Calculated properties

According to r2SCAN+rVV10, Sc3CoAl3Sn2 in P-62m, No. 189 has a V/N of 19 Å^3/atom.

At the SCAN+rVV10 level, NbMo2Pt in P42/mmc shows a D(E) averaged from about 0.2 eV below to about 0.2 eV above EF of 1.069 states/eV per atom.